With perturbation theory (r2SCAN), we obtain for NbSe2I2 [C2/m, monoclinic] an ε_∞ (AMSET input) of 6.9.
With perturbation theory (r2SCAN+U), we obtain for CuTaO3 [C2/m] (temperature: 300, bands: hse06, carriers: electrons, doping: 19) an ε_∞ (AMSET input) of 4.6.
Calculations on 10H-silicon carbide [P3m1, trigonal] with perturbation theory (r2SCAN) yield an ε_∞ (AMSET input) of 6.6.
With perturbation theory (r2SCAN), we obtain for Si2BP [I-42d, tetragonal] (temperature: 900, bands: hse06, carriers: electrons, doping: 19) an ε_∞ (AMSET input) of 10.3.
Calculations on BeCdGe2P4 [I-4] with perturbation theory (r2SCAN) yield an ε_∞ (AMSET input) of 10.4.
Calculations on CuMgInTe3 [Cm, monoclinic] with perturbation theory (r2SCAN) yield an ε_∞ (AMSET input) of 8.5.
Calculations on MgZnTe2 [I-42d] (temperature: 900, bands: hse06, carriers: electrons, doping: 19) with perturbation theory (r2SCAN) yield an ε_∞ (AMSET input) of 6.2.
Calculations on Al2GeTe [I-42d, tetragonal] with perturbation theory (r2SCAN) yield an ε_∞ (AMSET input) of 10.1.